Computed values

HSE06 predicts that Li at an interstitial site next to a vacant Hf site in monoclinic HfO2 (remark: the host may rearrange around v_Hf–Li_i(0); the host may rearrange around v_Hf(0)) has a complex binding energy (neutral pair from neutral constituents, positive if bound) of 5.99 eV. PBE0 predicts that Nb substituting for Zr next to Mg substituting for Zr in m-ZrO2 (remark: the host may rearrange around Mg_Zr–Nb_Zr(+1)) has a complex binding energy ((Mg(Zr)-Nb(Zr))⁺ from Mg(Zr)⁰ + Nb(Zr)⁺, positive if bound) of 0.13 eV. HSE06 gives Ti substituting for Al next to Si substituting for Al in α-Al2O3 (R-3c, rhombohedral) (remark: some electrons of Si_Al(-3) may be the host's own) a complex binding energy ((Si(Al)-Ti(Al))⁴⁻ from Si(Al)³⁻ + Ti(Al)⁻, positive if bound) of -0.25 eV.